DFT results

| compound | symmetry | system | functional | remark | static dielectric constant | observed |
|---|---|---|---|---|---|---|
| K<sub>2</sub>WO<sub>2</sub>F<sub>4</sub> | C2/m | - | r2SCAN meta-GGA | - | 10.0 | - |
| SrMgSe<sub>2</sub> | R3m | - | DFT (PBEsol) | - | 13.9 | - |
| Cu<sub>2</sub>CdSiS<sub>4</sub> | Pmn2<sub>1</sub> | +0.75% strain applied along the [010] axis | r2SCAN meta-GGA | - | 9.2 | - |
| BeAl2Te3Se | P1 | - | DFT (PBEsol) | - | 10.2 | - |
| La<sub>4</sub>N<sub>2</sub>S<sub>3</sub> | C2/c | -3% strain applied along the [010] axis | DFT (PBEsol) | - | 19.6 | - |
| α-quartz GeO2 | P3121 | -3% biaxial strain in the (0001) plane | r²SCAN+D3(BJ) | - | 6.2 | unstrained GeO2 (phase not stated): static permittivity = 7.44 (in the basal plane, 298 K, infrared) |
| Na<sub>2</sub>AgBr<sub>3</sub> | Immm | at the lattice parameters of Na<sub>2</sub>AgCl<sub>3</sub> | DFT (PBEsol) | - | 6.6 | - |
| YSc<sub>5</sub>WO<sub>12</sub> | P1 | +2% (001) biaxial strain, out-of-plane dimension fixed | DFT (PBEsol) | - | 35.8 | - |
| RbKPdBrCl3 | Pm | - | DFT (PBEsol) | - | 5.2 | - |
| CsY2TlSe4 | P-6m2 | -0.5% uniaxial strain along [0001] | r2SCAN meta-GGA | - | 14.3 | - |
| Cd2GeSiN4 | I-4 | - | DFT (PBEsol) | - | 11.7 | - |
| Sc<sub>2</sub>YGaN<sub>4</sub> | R3m | - | DFT (PBEsol) | - | 52.8 | - |
| Sr<sub>3</sub>S<sub>2</sub>Se | P-3m1 | - | DFT (PBEsol) | - | 11.5 | - |
| LiNbO<sub>2</sub> | P6<sub>3</sub>/mmc | biaxially strained by +1% in the (10-10) plane | r2SCAN meta-GGA | - | 15.5 | - |
| Ba<sub>2</sub>BeN<sub>2</sub> | I4/mmm | +0.75% strain applied along the [100] axis | r2SCAN meta-GGA | doubtful | 36.1 | - |
| CsRbOsO<sub>4</sub> | I-4 | - | r2SCAN meta-GGA | - | 4.8 | - |
| ZrPd2O6 | P-31m | -0.5% uniaxial strain along [1-100] | r2SCAN meta-GGA | - | 22.8 | - |
| Zn3Se2Te | Imm2 | - | DFT (PBEsol) | doubtful | 10.9 | - |
| Al<sub>2</sub>Se<sub>3</sub> | Cc | - | r2SCAN meta-GGA | - | 8.4 | - |
| KLi2SbSe3S | Cm | - | r2SCAN meta-GGA | - | 7.9 | - |
| Na<sub>3</sub>InI<sub>3</sub>Cl<sub>3</sub> | P1 | - | DFT (PBEsol) | - | 9.5 | - |
| La<sub>4</sub>O<sub>4</sub>TeS | Cmmm | - | DFT (PBEsol) | - | 40.7 | - |
| NaScSe<sub>2</sub> | I-42d | - | DFT (PBEsol) | - | 8.9 | - |
| LuAlO<sub>3</sub> | Imma | - | r2SCAN meta-GGA | doubtful: two programs disagree under PBEsol | 29.0 | LuAlO3 (orthorhombic, Pnma): static permittivity = 12 (film, accumulation capacitance) |